First-principles data

## Mg6SSe5 (space group Cm)
DFT (r2SCAN) results
conduction-band effective mass: 0.23 mₑ

## MgCdZn2O4 (space group P-4m2), SL with (m, n) = (1, 1)
SevenNet-l3i5 (machine-learned potential) results
volume per atom: 13 Å³/atom

## NbSSe, freestanding sheet, untwisted bilayer, Se facing a hollow of the other layer
rSCAN results
density of states within about 0.2 eV of the Fermi energy: 0.877 states/eV per atom

## TaAg (space group P4/nmm)
DFT-PBEsol results
volume per atom: 17 Å³/atom

## ordered InP0.5Sb0.5 (space group R3m)
DFT-PBEsol results
formation energy: -0.1 eV atom⁻¹

## Pb4GeCSn2 (space group P3m1), SL with (m, n) = (1, 1)
DFT-PBE results
formation energy: 0.6 eV atom⁻¹

## InGaSe2, sheet, two layers, parallel, Se over Ga
PBE+D3(BJ) results
cell length a: 3.900 Å
average nearest-neighbor distance ⟨dNN⟩: 2.574 Å
out-of-plane distance between the outermost atoms: 13.28 Å
centre-to-centre interlayer spacing: 8.159 Å

## HfS2, sheet, two layers, turned 180°, S over Hf
PBE+D3(BJ) results
ionisation energy: 6.3 eV

## WSeTe, sheet
rev-vdW-DF2 results
formation energy: -0.2 eV atom⁻¹

## Ni3S2 (space group R32)
DFT-PBE results
remark: doubtful: it includes the strain energy of another functional's geometry
formation energy: -0.4 eV atom⁻¹
measured: formation enthalpy = -48.5 kcal/mol, or -0.421 eV/atom (heazlewoodite)

## tin disulfide (SnS2), freestanding sheet, double layer, interlayer rotation 180°, S–S eclipsed across the interface
DFT (LDA) results
ionisation energy: 6.9 eV

## InBSb2 (space group P-4m2)
PBE+D3(BJ) results
density of states within about 0.4 eV of the Fermi energy: 0.171 states/eV per atom

## Cd2MgZnSeTe3 (space group Pmm2), SL with (m, n) = (2, 2)
DFT-PBE results
mean interatomic distance between magnesium and its 4 nearest neighbouring atoms: 2.760 Å

## CdHgZn2Te4 (space group P3m1), SL with (m, n) = (1, 1)
MACE-MPA-0 (machine-learned potential) results
formation energy: -0.4 eV atom⁻¹

## Sb2Se2Te, freestanding sheet, 2L, θ = 180°, Se atop Te
DFT (r2SCAN) results
remark: doubtful
E_vac − E_CBM: 4.1 eV

## Cs4PdPtC4 (space group P-3m1), SL with (m, n) = (2, 2)
PET-MAD-S 1.6 (machine-learned potential) results
volume per atom: 29 Å³/atom

## gallium selenide (GaSe), freestanding sheet, double layer, interlayer rotation 180°, Se–Se eclipsed across the interface
PBE+D3(BJ) results
ionisation energy: 5.6 eV

## PdCoSi2 (space group Pmmn)
DFT-PBEsol results
theoretical density: 7.355 g cm⁻³
average nearest-neighbor distance ⟨dNN⟩: 2.358 Å
cell length a: 3.015 Å
length of lattice vector b: 3.400 Å
c-axis lattice parameter: 9.759 Å
mean interatomic distance between cobalt and its 10 nearest neighbouring atoms: 2.564 Å

## SiGeN2O (space group Cm), 2 + 2 superlattice
PBE0@PBE results
calculated bandgap energy: 5.8 eV

## CsSnClIBr (space group Pmmm), SL with (m, n) = (1, 1)
DFT-PBEsol results
volume per atom: 38 Å³/atom

## Pb2Sn2TeSSe2 (space group P4/mmm), 1 + 1 superlattice
rev-vdW-DF2 results
single-crystal elastic constant C44: 15.72 GPa
Poisson's ratio (Hill): 0.259
longitudinal wave velocity of the polycrystalline aggregate: 3.496 km/s
S-wave velocity of the polycrystalline material: 1.994 km/s
Debye temperature from elastic wave velocities: 211.8 K

## Bi2FeRuO6 (space group R3), 2 + 2 superlattice
DFT-PBEsol results
remark: doubtful
volume per atom: 12 Å³/atom

## Ti2PI (space group P-6m2)
revTPSS results
volume per atom: 18 Å³/atom

## Fe2CuPtNi4 (space group P2/m), 2 + 2 superlattice
SevenNet-0 (machine-learned potential) results
formation energy: 0.0 eV atom⁻¹